CuMgSb (Pnma), (410) surface plane
functional: DFT-r2SCAN
surface energy: 0.56 J/m²

SiSe2 (silicon diselenide) (I-42d), (110) surface plane
functional: r2SCAN+rVV10
surface energy: 0.67 J/m²

AlZn2CuSe4 (I-42m), (101) surface plane
functional: r2SCAN+rVV10
surface energy: 0.65 J/m²

InPd5P (P4/mmm), (111) surface plane
functional: DFT-r2SCAN
surface energy: 1.48 J/m²

TaAl (Cmmm), (111) surface
functional: DFT-r2SCAN
surface energy: 2.05 J/m²

Au5Mn (Pmmn), (121) surface plane
functional: DFT-r2SCAN
surface energy: 1.13 J/m²

Sr3GeO5 (I4/mcm), (111) surface plane
functional: DFT-r2SCAN
surface energy: 1.05 J/m²

Fe4Mn (Fmmm), (101) surface plane
functional: DFT-r2SCAN
surface energy: 2.12 J/m²

LaTlF4 (Pnma), (001) surface plane
functional: DFT-r2SCAN
surface energy: 0.17 J/m²

LaF3 (lanthanum fluoride) (P6_3/mmc), (10-11) surface plane
functional: DFT-r2SCAN
surface energy: 0.70 J/m²

Au4Pd2Sr (I4/mmm), (310) surface plane
functional: DFT-r2SCAN
surface energy: 1.04 J/m²

CuCd2BS4 (I-4), (102) surface
functional: DFT-r2SCAN
surface energy: 0.41 J/m²

CdSr2P2 (Cmc2_1), (011) surface plane
functional: r2SCAN+rVV10
surface energy: 0.91 J/m²

Zr6CN2 (P-31m), (0001) surface plane
functional: DFT-r2SCAN
surface energy: 1.71 J/m²

Cd4Er (Imma), (100) surface plane
functional: DFT-r2SCAN
surface energy: 0.83 J/m²

MoTaN (P4/nmm), (001) surface plane
functional: DFT-r2SCAN
surface energy: 1.43 J/m²

CdMg2S3 (Cmc2_1), (100) surface plane
functional: r2SCAN+rVV10
surface energy: 0.66 J/m²

Ti3AlC4 (Pm-3m), (100) surface
functional: DFT-r2SCAN
surface energy: 1.61 J/m²

Sc3YO6 (Ia-3), (111) surface plane
functional: r2SCAN+rVV10
surface energy: 1.25 J/m²

Mn2CoB2 (Cmmm), (131) surface
functional: DFT-r2SCAN
surface energy: 2.71 J/m²

GaLaBaO4 (P2_12_12_1), (120) surface plane
functional: DFT-r2SCAN
surface energy: 1.01 J/m²

Fe3MnSi4 (R3), (10-11) surface plane
functional: DFT-r2SCAN
surface energy: 1.95 J/m²

NbBaS3 (P6_3/mmc), (10-10) surface plane
functional: DFT-r2SCAN
surface energy: 0.28 J/m²

Zr2Si (dizirconium silicide) (I4/mcm), (101) surface plane
functional: r2SCAN+rVV10
surface energy: 2.32 J/m²

BiMg2O4 (Fd-3m), (210) surface
functional: DFT-r2SCAN
surface energy: 1.06 J/m²

Lu3NiRhIn4 (P-6), (21-31) surface, no spin
functional: r2SCAN+rVV10
surface energy: 1.54 J/m²

chalcopyrite copper aluminum disulfide (I-42d), (211) surface plane
functional: r2SCAN+rVV10
surface energy: 0.97 J/m²

Sc2SrF8 (C2/m), (100) surface plane
functional: DFT-r2SCAN
surface energy: 0.49 J/m²

CaNbO4 (P21/c), (111) surface
functional: DFT-r2SCAN
surface energy: 0.81 J/m²

Si2BP (Pna2_1), (110) surface plane
functional: DFT-r2SCAN
surface energy: 1.43 J/m²

ScRh6Ge4 (P-6m2), (11-21) surface
functional: DFT-r2SCAN
surface energy: 1.75 J/m²

MnCo2Ge (Fm-3m), (210) surface plane
functional: DFT-r2SCAN
surface energy: 2.22 J/m²